MACE-MPA-0 (machine-learned potential) predicts that Cr5V3 (Im-3m) has a compression modulus of 241 GPa.
LDA gives a neutral Cd-on-Te antisite (next to 3 Cd and 1 Zn) in ZnCdTe2 (R3m) (biaxially strained by -3% in the (0001) plane ({111} in cubic notation), cell of 28 atoms, elemental reference states) (remark: doubtful: it includes the strain energy of another functional's geometry) a formation energy E_f of 2.16 eV.
PBEsol predicts that the (10-11) facet of Zn2Pt3Ti2 (R-3m) (t_film = 11.2 Å) has a density of states N(E) averaged over approximately E_F ± 0.2 eV of 0.598 states/eV per atom.
r2SCAN gives a neutral Mo-on-Ta antisite (site 1 of 3) in Ta3MoC2 (P3m1) (24-atom cell, from the pure elements) a formation energy E_f of 1.06 eV.
PBEsol gives the neutral H interstitial in Mg2Ge (P31m) (27-atom simulation cell) a density of states N(E) averaged over approximately E_F ± 0.4 eV of 0.212 states/eV per atom.
r2SCAN predicts that AgIn5S4Se4 (P-42m) has a unit-cell parameter a of 5.748 Å and a c-axis lattice parameter of 11.69 Å.
r2SCAN gives TiHf3N (Pm-3m) a density of states N(E) averaged over approximately E_F ± 0.4 eV of 0.861 states/eV per atom, a modulus of rigidity (Hill average) of 92.05 GPa, a Hill-averaged Young's modulus of 230.8 GPa, an elastic tensor component C11 of 263.7 GPa, an elastic tensor component C12 of 102.5 GPa and an elastic tensor component C44 of 100.6 GPa.
r2SCAN gives Pb on the Ga site in Heusler GaMnCo2 (Fm-3m) (on 1 of 8 sublattice sites) (remark: doubtful) a net magnetic moment of the simulation cell (spin only) of 36.61 Bohr magnetons.
r2SCAN+D3(BJ)-ATM predicts that CdZn2STe2 (I-4m2) has a mean atomic volume of 26.9 Å^3/atom.
r2SCAN+SOC predicts that a neutral As vacancy (next to 2 Al and 2 In) in In3AlAs2Sb2 (P1) (32-atom cell, from the pure elements) (remark: doubtful: it includes the strain energy of another functional's geometry) has a formation energy E_f of 3.14 eV.
PBEsol predicts that a neutral In-on-Au antisite in SnInAu (F-43m) (24-atom simulation cell) (remark: doubtful) has a density of states N(E) averaged over approximately E_F ± 0.4 eV of 0.372 states/eV per atom.
r2SCAN predicts that a neutral Al interstitial in Ga6AlAsSb6 (Imm2) (28-atom cell) has a largest displacement of a host atom of 0.167 Å.
HSE06+D3(BJ) gives O on the F site (site 6 of 6) in ZnAs2F12 (P-1) (on 1 of 36 sublattice sites) a calculated highest occupied to lowest unoccupied eigenvalue gap of 3.892 eV, a net magnetic moment of the simulation cell (spin only) of 1 Bohr magnetons and a maximum local spin moment of 0.828 Bohr magnetons.
PBEsol predicts that TiZrO4 (Pmn21) has a mean atomic volume of 12.8 Å^3/atom.
PBEsol gives SnRh2YMgSi (C2/m) a mean atomic volume of 17.9 Å^3/atom.
r2SCAN gives the (110) facet of Ni3FeP2 (C2/c) (t_film = 13.5 Å) a mean nearest-neighbour distance of 2.151 Å, a distance between the top and bottom atomic planes of the slab of 12.10 Å and a shortest nearest-neighbor distance of 2.102 Å.